Computed values

compound, symmetry, method, calculated electronic band gap [eV]
rhombohedral Bi3B4Br5, R3, hybrid DFT (HSE06), 1.7